1. alpha-quartz SiO2, under biaxial strain of +2% in the (0001) plane, other dimensions fixed: PET-OMAD-S (machine-learned potential) energy relative to the unstrained structure 2.690 meV atom⁻¹, average in-plane normal stress (+ tensile, − compressive) 1.575 GPa
2. YAlTe3 (P2_1/m, no. 11): DFT (PBEsol) (remark: doubtful) effective mass of electrons 0.39 mₑ
3. CaTiPd2 (P4/mmm, no. 123): HSE06 hybrid DFT (remark: doubtful) average Fermi velocity 4.045 10⁵ m/s
4. CoB (Pnma, no. 62), under biaxial strain of +1.6% in the (001) plane, other dimensions fixed: HISS (remark: without LO-TO splitting) maximum zone-center phonon frequency (no LO-TO splitting) 699 cm^-1
5. Sc4AgZn (P4/mmm): HSE06 hybrid DFT (remark: doubtful: it includes the strain energy of another functional's geometry) enthalpy of formation -0.2 eV atom⁻¹
6. SiGe4 (R3m): DFT (PBEsol) enthalpy of formation 0.0 eV atom⁻¹
7. NiPtCu8 (P4/m): vdW-DF-cx calculated band-gap energy 0.0 eV
8. Al4PAs3 (R3m, no. 160), (0001) in-plane biaxial strain of -1%: GFN1-xTB (tight binding) V/N 21 Å³/atom
9. ZrAuGe2 (P4/mmm): HSE06 hybrid DFT V/N 18 Å³/atom
10. Ga2AlP2As (P3m1, no. 156), (0001) in-plane biaxial strain of +1.2%: r2SCAN+D3(BJ) energy relative to the unstrained structure 3.598 meV atom⁻¹, average in-plane normal stress (+ tensile, − compressive) 2.270 GPa
11. Rb2AsCl5 (I4mm, no. 107): vdW-DF-cx V/N 30 Å³/atom
12. BaCa3Te4 (P4/mmm, no. 123): r2SCAN meta-GGA (remark: without LO-TO splitting) maximum zone-center phonon frequency (no LO-TO splitting) 197 cm^-1
13. CoNi2AgAl4 (P4/mmm): r2SCAN meta-GGA density of states within about 0.2 eV of the Fermi energy 0.527 states/eV per atom
14. Cu4S3O (I-42m), at 5 GPa: HSE06 hybrid DFT (remark: without LO-TO splitting) maximum zone-center phonon frequency (no LO-TO splitting) 439 cm^-1
15. In3GaAl2Sb6 (P-4m2, no. 115): r2SCAN meta-GGA effective mass of electrons 0.04 mₑ
16. Ge3Si2 (R-3m, no. 166), (0001) in-plane biaxial strain of +4.5%: Tersoff (force field) (remark: without LO-TO splitting) maximum zone-center phonon frequency (no LO-TO splitting) 437 cm^-1
17. K4AuCl3 (Pm-3m, no. 221): HSE06 hybrid DFT calculated band-gap energy 4.4 eV
18. In2GaN3 (P3m1, no. 156): r2SCAN meta-GGA (remark: without LO-TO splitting) maximum zone-center phonon frequency (no LO-TO splitting) 673 cm^-1
19. Ga2TeS (P-3m1, no. 164), shear strain of +4.5% between the [1-100] and [0001] directions: r2SCAN+D3(BJ) lowest q = 0 optical phonon frequency ν_opt (minus sign if imaginary) 14.89 cm^-1
20. Rb2Na2TiTe4 (C222): DFT (PBEsol) enthalpy of formation -0.9 eV atom⁻¹
21. GaAl2As3 (I-4m2, no. 119), uniaxially strained by +2% along [001], zero transverse strain: GFN1-xTB (tight binding) energy relative to the unstrained structure 2.356 meV atom⁻¹, σ (uniaxial, tension positive) 1.672 GPa
22. FeB-type TiSi, shear strain of +1.12% between the [100] and [010] directions: MGGAC density of states within about 0.2 eV of the Fermi energy 0.261 states/eV per atom
23. Sn3VS7Te (P3m1): rVV10+SOC density of states within about 0.4 eV of the Fermi energy 0.269 states/eV per atom, maximum site-projected spin moment 1.356 Bohr magnetons, largest orbital moment magnitude on any atom 0.025 Bohr magnetons
24. TaNb (Cmme, no. 67), lattice fixed to that of TaW: DFT (PBEsol) density of states within about 0.2 eV of the Fermi energy 1.328 states/eV per atom, average Fermi velocity 4.715 10⁵ m/s, intraband plasma frequency ωp (isotropic average) 8.862 eV, ⟨ρλ⟩ (orientational average) 4.196 10⁻¹⁶ Ω m²
25. YCuMnGe2 (I-4m2, no. 119), uniaxially strained by +1.5% along [110], zero transverse strain: MACE-MPA-0 (machine-learned potential) lowest q = 0 optical phonon frequency ν_opt (minus sign if imaginary) 90.73 cm^-1
26. Ag3Te2 (P4mm): AM05 calculated band-gap energy 0.0 eV
27. CsRbLi2Se2 (P4mm, no. 99): DFT (PBEsol) C13 14.05 GPa, C33 28.69 GPa, C44 9.77 GPa, Voigt-Reuss-Hill Poisson ratio ν_VRH 0.248, longitudinal sound velocity vl (polycrystalline) 3.092 km/s, transverse sound velocity vt of the polycrystalline aggregate 1.790 km/s
28. C2BiO3 (C2/m), -2.4% biaxial strain in the (100) plane, other dimensions held: GW (G0W0@r2SCAN) calculated Eg (direct) 4.282 eV
29. HfAuZn (P-6m2, no. 187): r2SCAN meta-GGA electron-phonon resistivity at 300 K 39 μΩ-cm
30. TiPtCu (P4/nmm, no. 129), lattice fixed to that of TiPtAu: r2SCAN meta-GGA nearest-neighbor distance averaged over all atoms 2.652 angstrom, mean distance between the copper site and the 14 closest atoms 2.936 angstrom
31. Ba4PdPt3Te4 (C2, no. 5): SevenNet-l3i5 (machine-learned potential) enthalpy of formation -1.2 eV atom⁻¹
32. Li2HgSiS3Te (Cm): mBEEF (remark: doubtful) effective mass of electrons 0.25 mₑ